When PbPaF7 (space group P21/m) is calculated with r2SCAN, the distance to the next valence band is 0.58 eV.
When tetragonal Rb2PbP4O12 (space group I-4, No. 82) is calculated with r2SCAN, the distance to the next valence band is 0.74 eV.
When monoclinic Cd5ZnO6 (cadmium zinc oxide) (space group C2/m, No. 12) is calculated with r2SCAN, the distance to the next valence band is 0.00 eV.
We ran r2SCAN+rVV10 on vacancy-ordered double perovskite rubidium hexachloropalladate(IV) and found that its distance to the next valence band is 0.00 eV.
We ran r2SCAN+rVV10 on C14H22Cl4N4 (space group P-1) and found that its distance to the next valence band is 0.01 eV.
We ran r2SCAN on Ca7H12I2 (space group P-6) and found that its distance to the next valence band is 0.03 eV.
When rhombohedral Sr3Lu4O9 (strontium lutetium oxide) (space group R32, No. 155) is calculated with r2SCAN, the distance to the next valence band is 0.06 eV.
When trigonal SbTeCl (space group P3m1, No. 156) is calculated with r2SCAN+rVV10, the distance to the next valence band is 0.92 eV.
We ran r2SCAN on monoclinic Y2Mo3O12 (yttrium molybdate) (space group C2/c, No. 15) and found that its distance to the next valence band is 0.00 eV.
We ran r2SCAN on orthorhombic FeTeS (space group Pmn21, No. 31) and found that its distance to the next valence band is 0.32 eV.
When orthorhombic KBa2PaSe5 (potassium barium protactinium selenide) (space group Immm, No. 71) is calculated with r2SCAN+rVV10, the distance to the next valence band is 0.41 eV.
We ran r2SCAN+rVV10 on Cs8I3Br5 (space group R-3m) and found that its distance to the next valence band is 0.00 eV.
We ran r2SCAN on triclinic BaAl2SiS6 (space group P1, No. 1) and found that its distance to the next valence band is 0.18 eV.
We ran r2SCAN+rVV10 on tetragonal CeP2Se6 (space group P42/m, No. 84) and found that its distance to the next valence band is 0.00 eV.
When rhombohedral LaAg3Cl6 (lanthanum silver chloride) (space group R-3, No. 148) is calculated with r2SCAN+rVV10, the distance to the next valence band is 0.00 eV.
When monoclinic C2H6ONCl (space group P21/m, No. 11) is calculated with r2SCAN+rVV10, the distance to the next valence band is 0.16 eV.